Compound; Case; Theory; Remark; Result
CoCp2 adsorbed on a free monolayer of WS2; coverage 0.72 per nm², intact; RPBE-D3//r2SCAN+rVV10; "not checked against measurements; the gap nearly closes, so it's sensitive to the cell and method"; adsorption energy (negative if bound) -0.58 eV
cubic (B1) Al₀.₇₅Sc₀.₂₅N with 4.17% cation-site Ca and 4.17% anion-site O substitution; cell and ions relaxed to zero stress, single Al₃₄Sc₁₂Ca₂N₄₆O₂ SQS cell; r²SCAN; not checked against measurements; a 4.212 angstrom